{"compound": "native cobalt oxide, modelled as wurtzite CoO(0001) with 5.7 bridging OH/nm²", "system": "reaction [C4H10O3P]* + Ru(tmm)(CO)3 → [C4H10O3P]Ru(tmm)(CO)2* + CO (Ru(tmm)(CO)3 = tricarbonyl(trimethylenemethane)ruthenium) at a full inhibitor layer of butylphosphonic acid (bound by BuPO3H2 → PC4H10O3* + H*; 2.8 per nm²), 1.40 nm² of surface per supercell", "method": "rev-vdW-DF2//r2SCAN+rVV10", "remark": "not checked against measurements; this method nearly closes the oxide's gap", "reaction energy before product desorption, relative to the separated reactants [eV]": 0.96, "reaction energy from the separated reactants to the separated products [eV]": 0.91}
{"compound": "TiN(100) (clean surface)", "system": "Mo(CO)6 adsorbed on a full inhibitor layer of ethanol (bound by EtOH → C2H5O* + ½ H2; 6.7 per nm²), less one molecule per cell,, 1.78 nm² of surface per supercell", "method": "r2SCAN+rVV10", "nearest-neighbour distance from the molecule's C to inhibitor H [Å]": 2.63, "vertical position of the precursor's Mo atom relative to the topmost non-hydrogen atom of the unperturbed layer, positive above [Å]": 2.6, "net Bader charge of the adsorbed molecule [e]": -0.02}
{"compound": "hexagonal-phase La2O3(0001) hydroxylated to 10.0 OH groups/nm²", "system": "tetrakis(dimethylamido)hafnium adsorbed on a full inhibitor layer of butanethiol (bound by BuSH + OH* → C4H9S* + H2O; 5.8 per nm²), 1.20 nm² of surface per supercell", "method": "transition-state theory on r2SCAN+rVV10", "remark": "not checked against measurements; the slab has a lower form; the surface has many forms, and lower ones may exist; with estimated vibrations", "log10(k_des/s⁻¹) for molecular desorption at 150 °C": 12.9}
{"compound": "aminated (001) facet of monoclinic HfO2 with bridge sites occupied by NH2 at 3.8 groups/nm² and OH at 3.8 groups/nm²", "system": "Mo(CO)6 adsorbed, 1.06 nm² of surface per supercell", "method": "r2SCAN+rVV10", "remark": "not checked against measurements; the slab has a lower form", "molecular ΔE_ads (negative for binding) [eV]": -0.64}